We ran rev-vdW-DF2 on a single Ag adatom on bare β-Si3N4(0001) (remark: the same calculation in r2SCAN+rVV10 missed its lab check on metal adatoms; it lies within the top layers, so is no ordinary adatom; the surface is metastable, as it has a lower form) and found that its adatom binding energy relative to the free atom (negative = bound) is -2.062 eV.

We ran RPBE on an adsorbed Ni monomer on Cu(110) stretched biaxially by 1.5% (remark: the same calculation in r2SCAN+rVV10 missed its lab check on metal adatoms; the adatom is metastable, as it's lower once it enters or rearranges the surface) and found that its adatom binding energy relative to the free atom (negative = bound) is -3.273 eV.

We ran r2SCAN+rVV10 on a single Co adatom on Ta(110) with Zr in a quarter of its top layer (remark: this method missed its lab check on metal adatoms; functionals disagree on its spin; the slab's magnetism may be an artefact; the added element's arrangement is assumed) and found that its adatom binding energy relative to the free atom (negative = bound) is -4.789 eV.

When one W atom adsorbed on two Pd monolayers grown pseudomorphically on Mo(110) is calculated with RPBE (remark: the same calculation in r2SCAN+rVV10 missed its lab check on metal adatoms; the adatom is metastable, as it's lower once it enters or rearranges the surface; the adatom is partly embedded, or the surface buckles under it; the added element's arrangement is assumed), the adatom binding energy relative to the free atom (negative = bound) is -5.270 eV.

We ran PBEsol on a Si adatom on Ag(110) (remark: not checked against measurements) and found that its adatom binding energy relative to the free atom (negative = bound) is -4.623 eV.

We ran PBEsol on a Ta adatom on W(100) (remark: the same calculation in r2SCAN+rVV10 missed its lab check on metal adatoms) and found that its adatom binding energy relative to the free atom (negative = bound) is -9.047 eV.

When a single In adatom on Pd(111) is calculated with r2SCAN+rVV10 (remark: this method missed its lab check on metal adatoms; the slab's magnetism may be an artefact), the adatom binding energy relative to the free atom (negative = bound) is -4.030 eV.

When a single Ti adatom on Rh(110) is calculated with r2SCAN+rVV10 (remark: this method missed its lab check on metal adatoms; the adatom is metastable, as it's lower once it enters or rearranges the surface; the slab's magnetism may be an artefact), the adatom binding energy relative to the free atom (negative = bound) is -6.443 eV.

When a single Sb adatom on TiN(111), with a full layer of O in the places of the next N is calculated with rev-vdW-DF2 (remark: not checked against measurements; an idealized termination), the adatom binding energy relative to the free atom (negative = bound) is -1.036 eV.

When a Ge adatom on Al(111) is calculated with RPBE (remark: not checked against measurements), the adatom binding energy relative to the free atom (negative = bound) is -3.320 eV.

When a single W adatom on Au(111) under 3% of biaxial compression is calculated with PBEsol (remark: the same calculation in r2SCAN+rVV10 missed its lab check on metal adatoms; the adatom is metastable, as it's lower once it enters or rearranges the surface), the adatom binding energy relative to the free atom (negative = bound) is -3.536 eV.

When a single Ti adatom on clean TaC(100) is calculated with r2SCAN+rVV10 (remark: this method missed its lab check on metal adatoms; functionals disagree on its spin), the adatom binding energy relative to the free atom (negative = bound) is -3.515 eV.

When a single Pd adatom on clean GaAs(110) is calculated with HSE06+D3(BJ)//r2SCAN+rVV10 (remark: the same calculation in r2SCAN+rVV10 missed its lab check on metal adatoms; it lies within the top layers, so is no ordinary adatom), the adatom binding energy relative to the free atom (negative = bound) is -3.502 eV.

We ran r2SCAN+rVV10 on a single Sn adatom on bare InAs(110) (remark: this method missed its lab check on metal adatoms; the adatom is metastable, as it's lower once it enters or rearranges the surface) and found that its adatom binding energy relative to the free atom (negative = bound) is -2.517 eV.

We ran RPBE on a single F adatom on Zn(0001) (remark: not checked against measurements) and found that its adatom binding energy relative to the free atom (negative = bound) is -3.867 eV.

When atomic Rh on a single ZrS2 sheet (1T polytype, isolated adatom) is calculated with r2SCAN+rVV10 (remark: this method missed its lab check on metal adatoms), the adatom binding energy relative to the free atom (negative = bound) is -4.526 eV.

We ran PBEsol on a single Bi adatom on monolayer WS2 (remark: the same calculation in r2SCAN+rVV10 missed its lab check on metal adatoms; a closer site of lower spin may have been missed) and found that its adatom binding energy relative to the free atom (negative = bound) is -0.229 eV.

When an Y adatom on Fe(100) is calculated with r2SCAN+rVV10 (remark: this method missed its lab check on metal adatoms), the adatom binding energy relative to the free atom (negative = bound) is -4.195 eV.

We ran HSE06+D3(BJ)//r2SCAN+rVV10 on a single Os adatom on clean GaN(10-10) (remark: the same calculation in r2SCAN+rVV10 missed its lab check on metal adatoms; the adatom is metastable, as it's lower once it enters or rearranges the surface; functionals disagree on its spin) and found that its adatom binding energy relative to the free atom (negative = bound) is -3.121 eV.